First-principles data

BaSrFe₂S₆ (Fm-3m, no. 225) / DFT (PBEsol) / formation energy -0.94 eV/atom
Ba₂C₂Te (C2/m, no. 12) / r2SCAN+D3(BJ)-ATM / formation energy -0.93 eV/atom
Cd₂GeS₄ (I-42m, no. 121) / r2SCAN+rVV10 / formation energy -0.69 eV/atom
Sr₅CaAg₄Zn₂ (C2/m, no. 12) / PET-OMat-S (machine-learned potential) / formation energy -0.24 eV/atom